According to N12, SrCaSiGeN2 [Pm] (remark: doubtful: the cell and its end members may not have kept one structure) has an energy of mixing from SrCaGe2N2 and SrCaSi2N2 in the P21/m structure of 17.56 meV/atom.

According to HSE12s, Ti4RhPd [P4/mmm] has a calculated band gap of 0.00 eV.